Computed values

| compound | space group | case | functional | result |
|---|---|---|---|---|
| Li2InGaSe4 | I-4 | under an applied pressure of 3 GPa | GGA-PBEsol | frequency of the lowest Γ-point optical mode (negative values denote imaginary frequencies) 53.36 cm-1; ε∞ (isotropic average) 6.170; isotropically averaged refractive index n(λ → ∞) 2.484; linear birefringence (e-ray index minus o-ray index) 0.070 |
| NaAgHgGeSSe3 | P1 | (010) biaxial strain, ε = -2% | HSE | cell parameter a 5.673 Å; lattice constant b 5.919 Å; c-axis length 7.358 Å; crystal density 5.296 g/cm3; average distance from each atom to its closest neighbor 2.425 Å; shortest S nearest-neighbour distance 2.218 Å |
| CdHgMg5S7 | R3m | - | r²SCAN | ΔEf -1.33 eV/atom |
| BeZn2SeTeS | Cm | - | HSE | theoretical VBM–CBM gap 2.39 eV |